First-principles data

compound & space group & case & functional & remark & work function [eV] & experiment \\
\hline
Ca2SnGe & - & (010)-oriented slab, ~9 Å thick, indexed on the ordered crystal's axes, outermost Ca replaced by Ba & optB88-vdW & - & 2.98 & - \\
TaAsO(010) surface & P21/c & 11.3 Å thick & DFT (PBEsol) & - & 4.56 & - \\
MgEu(110) surface & Pm-3m & 11.3 Å thick & DFT (PBE) & - & 2.94 & - \\
HfZr2CN2 & P-3m1 & (10-10) surface, 5.6 Å film & DFT (PBEsol) & - & 3.60 & - \\
hcp Li(0001) surface & P63/mmc & 5.0 Å thick & revPBE & - & 3.48 & Li (bcc, Im-3m): work function = 2.93 eV (298 K) \\
CoAgCu(11-20) surface & P3m1 & 6.6 Å thick & r2SCAN meta-GGA & not the ground state & 4.23 & - \\
L10 NiCu & P4/mmm & (110) surface, 3.5 Å film & DFT (PBE) & - & 4.73 & - \\
fully lithiated graphite (LiC6) & - & (10-10) surface, 7.5 Å thick & DFT (PBE) & - & 5.55 & - \\
Si3CGe2(100) surface & Imm2 & 5.5 Å thick & DFT (PBE) & - & 4.90 & - \\
TaNbC2(110) surface & P4/mmm & 8.9 Å thick & WC & - & 3.55 & - \\
CoCuAl(100) surface & I4mm & 4.3 Å thick & r2SCAN meta-GGA & - & 4.13 & - \\
HfZrSi2 & P21/c & (001) surface, 12.2 Å film & DFT (PBE) & - & 3.22 & - \\
CuAu-type NaBi(101) surface & - & 11.3 Å thick & DFT (PBE) & - & 3.48 & - \\
α-MoB2 & P6/mmm & (11-20) surface, 13.6 Å film & DFT (PBEsol) & - & 5.32 & - \\
HfTiTe4 & - & neutral vacancy on the Ti sublattice (VTi) in a sheet, 36-atom supercell & HSE06 hybrid DFT & doubtful: this k-mesh is coarse for a metal & 5.25 & - \\
TiPtSTe3 & Pm & sheet, 2 layers & DFT-LDA & doubtful & 4.70 & - \\